Simulation summary

crystal & symmetry & case & functional & remark & result \\
\hline
SrPd3O4 & Pm-3n, cubic & valence-band holes & HSE06+SOC & - & maximum PF/τ at 300 K 23 ×10¹⁰ W/(m K² s); maximum PF/τ at 600 K 57 ×10¹⁰ W/(m K² s); maximum PF/τ at 900 K 82 ×10¹⁰ W/(m K² s) \\
SrIrCuAl5 & Imm2, orthorhombic & - & r2SCAN & - & Vzz at the Ir nucleus 6.14 ×10²¹ V/m²; asymmetry parameter of the electric field gradient at Ir 0.39 \\
double perovskite Sr2ScSbO6 & P21/c, monoclinic & Sc vacancy & r2SCAN with HSE06 band edges & - & transition level ε(2+/3+) measured from the VBM 0.78 eV; transition level ε(2+/3+) measured down from the CBM 4.93 eV; transition level ε(1+/2+) measured from the VBM 0.86 eV; transition level ε(1+/2+) measured down from the CBM 4.85 eV; transition level ε(0/1+) measured from the VBM 1.18 eV; transition level ε(0/1+) measured down from the CBM 4.53 eV \\
BeAl2SiN4 & I-42m, tetragonal & - & r2SCAN & signs depend on the cell's orientation & Pockels coefficient r41 -0.64 pm/V; Pockels coefficient r63 -0.51 pm/V \\